PBEsol+DMFT gives a neutral Co_Hf center in Co1 Hf1 Rh2 in P4/mmm, no. 123 (supercell size: 32 atoms) a largest screened d-shell local moment in the paramagnetic phase of 1.510 μ_B and an instantaneous d-shell moment (maximum over sites) of 1.915 μ_B.
PBEsol+DMFT predicts that an Au_Co center in L12 TiCo3 in Pm-3m, no. 221 (1 out of 24) has a largest screened d-shell local moment in the paramagnetic phase of 0.368 μ_B and an instantaneous d-shell moment (maximum over sites) of 1.618 μ_B.
PBEsol+DMFT predicts that Cl6 Mn1 Na1 Tl2 in I4/m, no. 87 has a largest screened d-shell local moment in the paramagnetic phase of 4.040 μ_B and an instantaneous d-shell moment (maximum over sites) of 4.125 μ_B.
PBEsol+DMFT gives Co5 Fe1 Ni2(100) surface in I4/mmm, no. 139 (3.5 Å thick film) a largest screened d-shell local moment in the paramagnetic phase of 2.781 μ_B and an instantaneous d-shell moment (maximum over sites) of 2.916 μ_B.
PBEsol+DMFT gives a S_O center (5-fold site) in Cr1 Nb1 O6 Sr2 in C2/m, no. 12 (1 out of 18) (remark: not the ground state) a largest screened d-shell local moment in the paramagnetic phase of 2.905 μ_B and an instantaneous d-shell moment (maximum over sites) of 3.056 μ_B.
PBEsol+DMFT gives Co2 Hf3 Ni4 Si6 in C2/m, no. 12 a largest screened d-shell local moment in the paramagnetic phase of 0.355 μ_B and an instantaneous d-shell moment (maximum over sites) of 1.372 μ_B.
PBEsol+DMFT predicts that Fe1 Pd1 Si2 Y1(100) surface in I-4m2, no. 119 (5.9 Å thick film) has a largest screened d-shell local moment in the paramagnetic phase of 1.493 μ_B, an instantaneous d-shell moment (maximum over sites) of 2.123 μ_B and a ratio of the quasiparticle effective mass to the band mass of 2.397.
PBEsol+DMFT gives Cr1 Ni5 in P-62m, no. 189 a largest screened d-shell local moment in the paramagnetic phase of 1.344 μ_B, an instantaneous d-shell moment (maximum over sites) of 2.470 μ_B and a ratio of the quasiparticle effective mass to the band mass of 1.935.
PBEsol+DMFT predicts that a Li_Ge center in D019 Fe3Ge in P63/mmc, no. 194 (1 out of 6) has a largest screened d-shell local moment in the paramagnetic phase of 1.737 μ_B and an instantaneous d-shell moment (maximum over sites) of 2.317 μ_B.
PBEsol+DMFT gives In1 Mn1 Pd6 in P4/mmm, no. 123 a largest screened d-shell local moment in the paramagnetic phase of 4.111 μ_B and an instantaneous d-shell moment (maximum over sites) of 4.194 μ_B.
PBEsol+DMFT gives ErNi2Ge2 in I4/mmm a largest screened d-shell local moment in the paramagnetic phase of 0.088 μ_B, an instantaneous d-shell moment (maximum over sites) of 0.989 μ_B and a ratio of the quasiparticle effective mass to the band mass of 1.218.
PBEsol+DMFT predicts that the (101) surface of MnFe2F8 in I-42m (4.3 Å film) (remark: not the ground state) has a largest screened d-shell local moment in the paramagnetic phase of 4.898 μ_B and an instantaneous d-shell moment (maximum over sites) of 4.908 μ_B.